Computed values

compound & case & method & remark & isotropic hyperfine coupling constant of ¹⁷⁷Hf [MHz] & axial part (A∥ − A$_{iso}$)/2 of the ¹⁷⁷Hf hyperfine tensor [MHz] \\
\hline
monoclinic HfO$_2$ & oxygen divacancy, charge -1, spin 1/2, on the O site with 4 Hf at a mean 2.20 Å and the O site with 4 Hf at a mean 2.20 Å, about Ci symmetry, nucleus: Hf with 7 O at 2.02 to 2.25 Å, 3.91 Å from the atom with the most spin, mean of 2 alike & DD-PBE0 on HSE06 geometries & hardly checked against measurements for such a metal; the orbital term is left out, and may be large; the isotropic part lacks core polarization & 3.86 & 0.14 \\
zircon-type HfSiO$_4$ & O monovacancy, charge -3, spin 1/2, about Cs symmetry, nucleus: Hf with 7 O at 2.09 to 2.38 Å and 1 Hf at 3.06 Å, 3.06 Å from the atom with the most spin & HSE & hardly checked against measurements for such a metal; the state is in doubt; the orbital term is left out, and may be large; the isotropic part lacks core polarization & -21.4 & -2.04 \\